Calculated properties

According to r²SCAN, L12 CrPd$_3$ has a lattice constant a of 3.894 Å, a density of 10.44 g/cm³ and a mean distance to the nearest neighbour of 2.753 Å. At the r²SCAN level, T-YNbO$_4$ shows a lattice constant a of 5.199 Å, a lattice constant c of 10.98 Å, a density of 5.502 g/cm³, a mean distance to the nearest neighbour of 1.952 Å and a shortest distance from Nb to another atom of 1.874 Å. In experiments on YNbO4 (I41/a), a = 5.16, c = 10.89 Å (fergusonite-(Y), scheelite type) and the density is 5.7 g/cm³ (fergusonite, tetragonal, natural mineral).